Calculated properties

When gaseous SnMe3F (name: fluorotrimethyltin) is calculated with binary-encounter-Bethe (BEB) theory on G0W0 levels//ωB97X-D3(BJ) (remark: not checked against measurements), the electron energy at the ionization cross section maximum is 74 eV.
We ran binary-encounter-Bethe (BEB) theory on G0W0 levels//ωB97X-D3(BJ) on gaseous GaH3(NHMe2) (name: (dimethylamine)trihydridogallium) (remark: not checked against measurements) and found that its electron energy at the ionization cross section maximum is 74 eV.
When gaseous isoprene (name: 2-methyl-1,3-butadiene) is calculated with binary-encounter-Bethe (BEB) theory on G0W0 levels//ωB97X-D3(BJ) (remark: not checked against measurements), the electron energy at the ionization cross section maximum is 72 eV.
When gaseous AlF2(NH2) (name: amidodifluoroaluminium) is calculated with binary-encounter-Bethe (BEB) theory on G0W0 levels//ωB97X-D3(BJ) (remark: not checked against measurements), the electron energy at the ionization cross section maximum is 94 eV.
When gaseous InMe (name: methylindium) is calculated with binary-encounter-Bethe (BEB) theory on G0W0 levels//ωB97X-D3(BJ) (remark: not checked against measurements), the electron energy at the ionization cross section maximum is 66 eV.
We ran binary-encounter-Bethe (BEB) theory on G0W0 levels//ωB97X-D3(BJ) on gaseous Bi(SiH3) (name: (silyl)bismuth) (remark: not checked against measurements) and found that its electron energy at the ionization cross section maximum is 50 eV.
When gaseous AlMe(SiMe3) (name: methyl(trimethylsilyl)aluminium) is calculated with binary-encounter-Bethe (BEB) theory on G0W0 levels//ωB97X-D3(BJ) (remark: not checked against measurements), the electron energy at the ionization cross section maximum is 62 eV.
We ran binary-encounter-Bethe (BEB) theory on G0W0 levels//ωB97X-D3(BJ) on gaseous Mg(OH)(OtBu) (name: (tert-butoxo)(hydroxo)magnesium) (remark: not checked against measurements) and found that its electron energy at the ionization cross section maximum is 75 eV.
We ran binary-encounter-Bethe (BEB) theory on G0W0 levels//ωB97X-D3(BJ) on gaseous GaMe(OH2) (name: aqua(methyl)gallium) (remark: not checked against measurements) and found that its electron energy at the ionization cross section maximum is 72 eV.
We ran binary-encounter-Bethe (BEB) theory on G0W0 levels//ωB97X-D3(BJ) on gaseous SeCl(SH) (name: chloro(sulfanyl)selenium) (remark: not checked against measurements) and found that its electron energy at the ionization cross section maximum is 62 eV.
We ran binary-encounter-Bethe (BEB) theory on G0W0 levels//ωB97X-D3(BJ) on gaseous c-C4F6 (name: hexafluorocyclobutene) (remark: not checked against measurements) and found that its electron energy at the ionization cross section maximum is 112 eV.
When gaseous GeCl4(NHMe2) (name: tetrachloro(dimethylamine)germanium) is calculated with binary-encounter-Bethe (BEB) theory on G0W0 levels//ωB97X-D3(BJ) (remark: not checked against measurements), the electron energy at the ionization cross section maximum is 70 eV.
When gaseous SbCl2Br (name: bromodichloroantimony) is calculated with binary-encounter-Bethe (BEB) theory on G0W0 levels//ωB97X-D3(BJ) (remark: not checked against measurements), the electron energy at the ionization cross section maximum is 62 eV.
We ran binary-encounter-Bethe (BEB) theory on G0W0 levels//ωB97X-D3(BJ) on gaseous NEt (name: ethylnitrene) (remark: not checked against measurements) and found that its electron energy at the ionization cross section maximum is 78 eV.
We ran binary-encounter-Bethe (BEB) theory on G0W0 levels//ωB97X-D3(BJ) on gaseous SnMe3(CH2Ph) (name: (benzyl)trimethyltin) (remark: not checked against measurements) and found that its electron energy at the ionization cross section maximum is 68 eV.
We ran binary-encounter-Bethe (BEB) theory on G0W0 levels//ωB97X-D3(BJ) on gaseous C2F3 (name: trifluorovinyl radical) (remark: not checked against measurements) and found that its electron energy at the ionization cross section maximum is 108 eV.
We ran binary-encounter-Bethe (BEB) theory on G0W0 levels//ωB97X-D3(BJ) on gaseous Te(SiH3) (name: (silyl)tellurium) (remark: not checked against measurements) and found that its electron energy at the ionization cross section maximum is 52 eV.
When gaseous SiF(OMe) (name: fluoro(methoxo)silicon) is calculated with binary-encounter-Bethe (BEB) theory on G0W0 levels//ωB97X-D3(BJ) (remark: not checked against measurements), the electron energy at the ionization cross section maximum is 84 eV.
When gaseous Ge(OH)3 (name: trihydroxogermanium) is calculated with binary-encounter-Bethe (BEB) theory on G0W0 levels//ωB97X-D3(BJ) (remark: not checked against measurements), the electron energy at the ionization cross section maximum is 86 eV.
When gaseous In(SiH3) (name: (silyl)indium) is calculated with binary-encounter-Bethe (BEB) theory on G0W0 levels//ωB97X-D3(BJ) (remark: not checked against measurements), the electron energy at the ionization cross section maximum is 56 eV.
We ran binary-encounter-Bethe (BEB) theory on G0W0 levels//ωB97X-D3(BJ) on gaseous CH2Cl2 (name: dichloromethane) (remark: not checked against measurements) and found that its electron energy at the ionization cross section maximum is 70 eV.
We ran binary-encounter-Bethe (BEB) theory on G0W0 levels//ωB97X-D3(BJ) on gaseous As(NH2)(OtBu)2 (name: aminobis(tert-butoxy)arsine) (remark: not checked against measurements) and found that its electron energy at the ionization cross section maximum is 75 eV.
We ran binary-encounter-Bethe (BEB) theory on G0W0 levels//ωB97X-D3(BJ) on gaseous GaBr3(PMe3) (name: tribromo(trimethylphosphine)gallium) (remark: not checked against measurements) and found that its electron energy at the ionization cross section maximum is 64 eV.
We ran binary-encounter-Bethe (BEB) theory on G0W0 levels//ωB97X-D3(BJ) on gaseous SO2H2 (name: dihydridodioxosulfur) (remark: not checked against measurements) and found that its electron energy at the ionization cross section maximum is 90 eV.